Simulation summary

| Compound | Space group | System | Functional | Remark | Result |
|---|---|---|---|---|---|
| amorphous Al₂O₃/monolayer MoS₂ stack | - | mean line of the regular Al atoms inside the amorphous Al2O3 in a stack | PBEsol ΔSCF on HSE06+D3(BJ) geometries | one small model of the interface | core-level Al 2p binding energy (from the valence band maximum of monolayer MoS2, calibrated to one measured line) 73.28 eV |
| V_O at the 180° (100) domain wall in orthorhombic Pca2_1 ZrO₂ | - | tetragonal mode preserved across the wall, polar layers in registry, charge state +2, defect at (0.25, 0.75, 0.25) in the nonpolar parent cell, 3-fold coordinated O site, one defect per 51 Å² of wall | r2SCAN+rVV10 | not checked against measurements; the defect changes its form as the wall passes; uncorrected for its images' field, which can attract the wall | size of its energy difference between the two domains 0.008 eV |
| amorphous Al2O3 with 7.2 OH per nm² | - | reaction BuCCH → C6H9* + H* (by C-H scission; BuCCH = 1-hexyne), 1.11 nm² cell | ωB97M-V//r2SCAN+rVV10 | r2SCAN+rVV10 missed its lab check on barriers; a lower path may exist; one patch of a glass that a learned potential made; the slab has a lower form | transition-state energy (relative to the separated reactants) 0.61 eV |
| 4H-silicon carbide | - | H–O defect pair (Hᵢ–Oᵢ), 4H polytype, charge 0, spin 1/2, about C1 symmetry, nucleus: H with 1 C at 1.09 Å, part of the defect, 2.24 Å from the atom with the most spin | DD-PBE0 on HSE06 geometries | this charge is never the stable one | isotropic ¹H hyperfine coupling a -1.03 MHz; axial ¹H hyperfine coupling b (A∥ = a + 2b) 1.50 MHz; net spin on the atom (in its Voronoi cell) 0.011 electrons |
| La–Gd co-doped polar o-phase HfO₂ (Pca2_1) with La on 6.25% and Gd on 6.25% of cation sites, compensated by vacancies on 3.12% of O sites | - | no applied stress, Hf₂₈La₂Gd₂O₆₂ quasirandom supercell (one configuration), homogeneous reversal via polar-spacer layer interchange | r2SCAN+rVV10 | includes an atom's hop to another site | mean travel of the anions relative to the cations 0.496 Å; effective charge of an anion over its travel -1.96 e |
| CdSe | P63mc | Fe on Cd's site at the I2 stacking fault on (0001), charge +1 | HSE06 on r2SCAN geometries | not checked against measurements | segregation energy (on the site nearest the fault plane, negative if bound, from the side of the polar fault on which the guest's energy is lower) 0.030 eV; segregation energy (on the lowest site near the fault, negative if bound, from the side of the polar fault on which the guest's energy is lower) 0.006 eV |
| the gas-phase dissociation InCl(NMe2) → In(NMe2) + Cl | - | - | PBE0-D3(BJ)//ωB97X-D3(BJ) | not checked against measurements | bond dissociation energy at 0 K 2.53 eV |
| bare Ru(0001) surface | - | reaction AlH3(NMe3) → AlH2(NMe3)* + H* (AlH3(NMe3) = trihydrido(trimethylamine)aluminium) at a full inhibitor layer of aniline (bound by aniline → C6H6N* + ½ H2; 1.9 per nm²), 1.57 nm² supercell | r2SCAN+rVV10 | - | Bader charge of the reacting Ru atom at the transition state -0.45 e; Bader charge of the reacting Al atom at the transition state 2.18 e; Bader charge of the reacting H atom at the transition state -0.29 e |